Simulation summary

Crystal  Space group  Case  Method  Result
Sr2Pd  No. 140  (100) face, 3.7 Å slab  hybrid DFT (HSE06)  electronic density of states near the Fermi level (within about 0.2 eV) 0.538 states/eV per atom
Ru4Rh3  No. 176  (0001) face, 6.4 Å slab  PET-OMat-S (machine-learned potential)  γ_surf 2.4 J/m2
SrLa4  No. 139  (110) face, 7.8 Å slab  DFT-PBEsol  γ_surf 0.7 J/m2
LaNi2SnP  No. 129  (100) face, 4.3 Å slab  DFT-PBEsol  E_vac − E_F 3.9 eV